Calculated properties

compound	functional	remark	valence band discontinuity ΔE_v (positive if higher in the film) [eV]	conduction band discontinuity ΔE_c (positive if higher in the film) [eV]
ZnSnP₂(100) (I4̄2d)/CdS(100) (F4̄3m) heterointerface, fit 2	r²SCAN+rVV10 with dielectric-dependent hybrid r²SCAN band edges	not checked against measurements	0.99	0.17